DFT results

DD-r2SCAN run on 4H-SiC [P63mc], complex of a B-for-C substitution and a N-for-C substitution, in its lowest form at each charge (remark: not checked against measurements) finished: Ω_rel at q = 0 = 2.2 Å^3, biaxial strain coefficient of the formation energy, (001) plane, tensile strain positive, charge state q = 0 = -64 meV/%, dE_f/dε for uniaxial stress ∥ [100] (ε > 0 in tension, q = 0, min. over orientations) = -27 meV/%, maximum ∂E_form/∂ε over orientations, uniaxial tension along [100] with lateral relaxation, charge state 0 = -22 meV/%
DFT (r2SCAN) run on monoclinic HfO2, complex of a C-for-O substitution and a Cu interstitial, in its lowest form at each charge (remark: not checked against measurements) finished: relaxation volume (charge state -1, electron reservoir at the VBM) = 14.0 Å^3, relaxation volume of the defect with charge -1, electron chemical potential at the CBM = 13.1 Å^3, gradient of formation energy against tensile biaxial strain, (001) plane, charge -1, p-type limit (EF at VBM) = -202 meV/%, strain coefficient of the formation energy for uniaxial stress along [100], tension positive, charge state q = -1, EF = VBM = -130 meV/%
hybrid DFT (HSE06) run on diamond cubic Si [Fd-3m], complex of Al at a substitutional site and a C interstitial, in its lowest form at each charge finished: relaxation volume (charge state -1, electron reservoir at the VBM) = 11.8 Å^3, relaxation volume of the defect with charge -1, electron chemical potential at the CBM = 14.7 Å^3, lower bound over defect orientations of the formation energy change per unit tensile biaxial strain in the (001) plane, charge -1, Fermi level at VBM = -178 meV/%, maximum dE_f/dε over defect orientations for biaxial tensile strain in the (001) plane, q = -1, EF at the VBM = 83 meV/%, strain derivative of the defect formation energy for uniaxial stress along [110] (tensile strain positive), charge state -1, EF at the VBM, minimum over defect orientations = -124 meV/%, max ∂E_form/∂ε for [110] uniaxial stress, tension positive, maximum taken over orientations, charge state q = -1, εF = VBM = 96 meV/%